Calculated properties

Formula; System; Theory; Remark; Result
gas-phase oxidative addition IrCp(CO) + CH4 → IrH(CH3)Cp(CO); -; ωB97M-V//ωB97X-D3(BJ); -; "Eckart-barrier tunnelling transmission coefficient at 100 °C for the highest saddle point along the triplet reaction path 1.8; Eckart-barrier tunnelling transmission coefficient at 200 °C for the highest saddle point along the triplet reaction path 1.4; Eckart-barrier tunnelling transmission coefficient at 300 °C for the highest saddle point along the triplet reaction path 1.3; Eckart-barrier tunnelling transmission coefficient at 400 °C for the highest saddle point along the triplet reaction path 1.2"
the gas-phase reaction Si(CH3)2(N(CH3)2)2 + cyclo[OSiH2OSiH2] → Si(CH3)2(N(CH3)2)(OSiH2OSiH2N(CH3)2); "second reactant: a molecular model of a siloxane ring of two Si; surface modeled: silica"; ωB97M-V//ωB97X-D3(BJ); -; "Eckart tunnelling factor κ at 100 °C for the highest TS 1; Eckart tunnelling factor κ at 200 °C for the highest TS 1; Eckart tunnelling factor κ at 300 °C for the highest TS 1; Eckart tunnelling factor κ at 400 °C for the highest TS 1"
gas-phase abstraction Rh(MeCp)(chd) + H → Rh(cyclo[C(CH2)CHCHCHCH])(chd) + H2; chd: 1,3-cyclohexadiene; ωB97M-V//ωB97X-D3(BJ); -; "Eckart tunnelling factor κ at 100 °C for the highest TS 4.2; Eckart tunnelling factor κ at 200 °C for the highest TS 2.4; Eckart tunnelling factor κ at 300 °C for the highest TS 1.8; Eckart tunnelling factor κ at 400 °C for the highest TS 1.5"
gas-phase oxidative addition Ru(tmm)(CO)2 + SiH2Cl2 → Ru(SiH2Cl)(tmm)Cl(CO)2; tmm: trimethylenemethane; ωB97M-V//ωB97X-D3(BJ); -; "Eckart tunnelling factor κ at 100 °C for the highest TS 1; Eckart tunnelling factor κ at 200 °C for the highest TS 1; Eckart tunnelling factor κ at 300 °C for the highest TS 1; Eckart tunnelling factor κ at 400 °C for the highest TS 1"
gas-phase abstraction reaction of AlCl₃ with SiH₃ to give AlCl₂ and SiH₃Cl; -; ωB97M-V//ωB97X-D3(BJ); -; "Eckart tunnelling factor κ at 100 °C for the highest TS 1; Eckart tunnelling factor κ at 200 °C for the highest TS 1; Eckart tunnelling factor κ at 300 °C for the highest TS 1; Eckart tunnelling factor κ at 400 °C for the highest TS 1"
gas-phase reaction of Ni(CO)₃ with CH₄ giving the oxidative-addition product NiH(CH₃)(CO)₃; -; ωB97M-V//ωB97X-D3(BJ); -; "Eckart tunnelling factor κ at 100 °C for the highest TS 1.2; Eckart tunnelling factor κ at 200 °C for the highest TS 1.1; Eckart tunnelling factor κ at 300 °C for the highest TS 1.1; Eckart tunnelling factor κ at 400 °C for the highest TS 1.1"
gas-phase formation of TaClI₄ and HI from TaI₅ and HCl by protonolysis; -; ωB97M-V//ωB97X-D3(BJ); -; "Eckart tunnelling factor κ at 100 °C for the highest TS 1.3; Eckart tunnelling factor κ at 200 °C for the highest TS 1.2; Eckart tunnelling factor κ at 300 °C for the highest TS 1.1; Eckart tunnelling factor κ at 400 °C for the highest TS 1.1"
the gas-phase abstraction Ru(cymene)(tmm) + CH3 → Ru(cyclo[C(C(CH3)2)CHCHC(CH3)CHCH])(tmm) + CH4; cymene: p-cymene, tmm: trimethylenemethane; ωB97M-V//ωB97X-D3(BJ); -; "Eckart tunnelling factor κ at 100 °C for the highest TS 6.2; Eckart tunnelling factor κ at 200 °C for the highest TS 3; Eckart tunnelling factor κ at 300 °C for the highest TS 2.1; Eckart tunnelling factor κ at 400 °C for the highest TS 1.7"
ligand redistribution CuCl(g) + SiH₂I₂(g) → CuI(g) + SiH₂ClI(g); -; ωB97M-V//ωB97X-D3(BJ); -; "Eckart tunnelling factor κ at 100 °C for the highest TS 1; Eckart tunnelling factor κ at 200 °C for the highest TS 1; Eckart tunnelling factor κ at 300 °C for the highest TS 1; Eckart tunnelling factor κ at 400 °C for the highest TS 1"
gas-phase oxygen transfer Ru(dmbd)(CO)2 + N2O → RuO(dmbd)(CO)2 + N2; dmbd: 2,3-dimethylbutadiene; ωB97M-V//ωB97X-D3(BJ); spin-contaminated; "Eckart tunnelling factor κ at 100 °C for the highest TS 1.3; Eckart tunnelling factor κ at 200 °C for the highest TS 1.2; Eckart tunnelling factor κ at 300 °C for the highest TS 1.1; Eckart tunnelling factor κ at 400 °C for the highest TS 1.1"